DFT results

1. rhombohedral BaMgCu2 in R-3m, no. 166: PBEsol (remark: without LO-TO splitting) highest-frequency Γ mode without LO–TO splitting 288 cm⁻¹
2. MgZrIrIn in F-43m: MACE-MPA-0 (machine-learned potential) (remark: without LO-TO splitting) highest-frequency Γ mode without LO–TO splitting 290 cm⁻¹
3. TaNiGa in P-6m2: PET-OMat-S (machine-learned potential) (remark: without LO-TO splitting) highest-frequency Γ mode without LO–TO splitting 276 cm⁻¹
4. rhombohedral Ti6Co7 in R-3m, no. 166: MACE-MPA-0 (machine-learned potential) (remark: without LO-TO splitting) highest-frequency Γ mode without LO–TO splitting 323 cm⁻¹
5. tetragonal Ti4CuZn in P4/mmm, no. 123: PBEsol (remark: without LO-TO splitting) highest-frequency Γ mode without LO–TO splitting 288 cm⁻¹
6. tetragonal W8Mo in I4/mmm, no. 139: PBEsol (remark: without LO-TO splitting) highest-frequency Γ mode without LO–TO splitting 238 cm⁻¹
7. Rh2NiAl in Fm-3m: PBEsol (remark: without LO-TO splitting) highest-frequency Γ mode without LO–TO splitting 314 cm⁻¹
8. tetragonal Ta2Ir2AlSb in I-42d, no. 122: PBEsol (remark: without LO-TO splitting) highest-frequency Γ mode without LO–TO splitting 321 cm⁻¹
9. monoclinic La3Rh4Ga2 in C2/m, no. 12: PET-OMat-S (machine-learned potential) (remark: without LO-TO splitting) highest-frequency Γ mode without LO–TO splitting 228 cm⁻¹
10. tetragonal VIr2 in I4_1/amd, no. 141: PBEsol (remark: without LO-TO splitting) highest-frequency Γ mode without LO–TO splitting 281 cm⁻¹
11. Hf6Fe5Ni in Immm: PBEsol (remark: without LO-TO splitting) highest-frequency Γ mode without LO–TO splitting 233 cm⁻¹
12. trigonal HfPt2O6 in P-31m, no. 162: SevenNet-0 (machine-learned potential) (remark: without LO-TO splitting) highest-frequency Γ mode without LO–TO splitting 639 cm⁻¹